| formula | symmetry | method | result |
|---|---|---|---|
| WNi12Sn2Te2 | I4mm, tetragonal | DFT-PBEsol | G-modulus 67 GPa; Young's modulus 177 GPa |
| GaTi21O11 | R3m | DFT (r2SCAN) | mean atomic volume 12 Å3/atom |